Calculated properties

Calculations on the gas-phase ligand exchange Hf(N(CH3)2)4 + Zn(C2H5)2 → Hf(N(CH3)2)3(C2H5) + Zn(N(CH3)2)(C2H5) with collision-limit rate theory on ωB97M-V//ωB97X-D3(BJ) (remark: not checked against measurements; no saddle was found, and the real rate may be far lower) yield a log10 of an upper bound on the fraction of collisions that lead to reaction at 100 °C in the high-pressure limit of -9.2, a log10 of an upper bound on the fraction of collisions that lead to reaction at 200 °C in the high-pressure limit of -7.1, a log10 of an upper bound on the fraction of collisions that lead to reaction at 300 °C in the high-pressure limit of -5.7 and a log10 of an upper bound on the fraction of collisions that lead to reaction at 400 °C in the high-pressure limit of -4.7.

With collision-limit rate theory on ωB97M-V//ωB97X-D3(BJ), we obtain for the gas-phase protolysis Ta(CH3O)2F3 + CH3OH → Ta(CH3O)3F2 + HF (remark: this method missed its lab check on rates; no saddle was found, and the real rate may be far lower) a log10 of an upper bound on the fraction of collisions that lead to reaction at 100 °C in the high-pressure limit of -5.0, a log10 of an upper bound on the fraction of collisions that lead to reaction at 200 °C in the high-pressure limit of -4.2, a log10 of an upper bound on the fraction of collisions that lead to reaction at 300 °C in the high-pressure limit of -3.7 and a log10 of an upper bound on the fraction of collisions that lead to reaction at 400 °C in the high-pressure limit of -3.4.

With collision-limit rate theory on ωB97M-V//ωB97X-D3(BJ), we obtain for the gas-phase proton-transfer reaction InCl₃ + H₂O₂ → In(OOH)Cl₂ + HCl (remark: this method missed its lab check on rates; no saddle was found, and the real rate may be far lower) a log10 of an upper bound on the fraction of collisions that lead to reaction at 100 °C in the high-pressure limit of -11.3, a log10 of an upper bound on the fraction of collisions that lead to reaction at 200 °C in the high-pressure limit of -8.9, a log10 of an upper bound on the fraction of collisions that lead to reaction at 300 °C in the high-pressure limit of -7.4 and a log10 of an upper bound on the fraction of collisions that lead to reaction at 400 °C in the high-pressure limit of -6.3.

With collision-limit rate theory on ωB97M-V//ωB97X-D3(BJ), we obtain for the gas-phase proton-transfer reaction HfHI₃ + H₂ → HfH₂I₂ + HI (remark: this method missed its lab check on rates; no saddle was found, and the real rate may be far lower) a log10 of an upper bound on the fraction of collisions that lead to reaction at 100 °C in the high-pressure limit of -23.9, a log10 of an upper bound on the fraction of collisions that lead to reaction at 200 °C in the high-pressure limit of -18.5, a log10 of an upper bound on the fraction of collisions that lead to reaction at 300 °C in the high-pressure limit of -15.0 and a log10 of an upper bound on the fraction of collisions that lead to reaction at 400 °C in the high-pressure limit of -12.6.

Calculations on WH₃(O)Cl + BH₃ → WH₄(O) + BH₂Cl (gas-phase ligand exchange) with collision-limit rate theory on ωB97M-V//ωB97X-D3(BJ) (remark: not checked against measurements; no saddle was found, and the real rate may be far lower; the pair may be trapped as a complex) yield a log10 of an upper bound on the fraction of collisions that lead to reaction at 100 °C in the high-pressure limit of -12.3, a log10 of an upper bound on the fraction of collisions that lead to reaction at 200 °C in the high-pressure limit of -9.6, a log10 of an upper bound on the fraction of collisions that lead to reaction at 300 °C in the high-pressure limit of -7.8 and a log10 of an upper bound on the fraction of collisions that lead to reaction at 400 °C in the high-pressure limit of -6.6.